Simulation summary

When a surface Al atom (bonded to 3 O, and to Cl of the adsorbate; 0.4 Å above the adsorbate-free surface's top heavy atom; one of 2 alike) beside the adsorbed product of the step HfCl3* → HfCl2* + Cl* (earlier: HfCl4 dissociates at its bond to Cl) on clean α-Al2O3(0001) surface (coverage 0.73 per nm²) is calculated with r2SCAN+rVV10 (remark: the product may have lower forms), the Al-O bond length (min) is 1.69 Å, the longest Al–O bond length is 1.80 Å and the distance from surface Al to the bonded Cl atom of the adsorbate is 2.27 Å.